Computed values

Crystal; Symmetry; System; Method; Result
Ni; Fm-3m; I interstitial, ferromagnetic, another low site, I takes a site of Ni and pushes that atom out, I next to 13 Ni, host Ni displaced off the lattice sites, 0.00 Å from the nearest ideal Ni site; RPBE; "lowest of the three local vibrational mode energies of I (host atoms fixed) 13 meV; second-lowest of the three local vibrational mode energies of I (host atoms fixed) 14 meV; energy of the highest of the three local vibrational modes of I in a frozen host lattice 14 meV"
IrO2; P42/mnm; interstitial I diffusion, at the highest saddle for diffusion in three dimensions, I next to 5 O and 2 Ir; DFT (r2SCAN); "lower local-mode energy ħω_⊥ of iodine transverse to the path (frozen host) 16 meV; higher I vibrational frequency ħω normal to the jump path in a rigid host lattice 25 meV"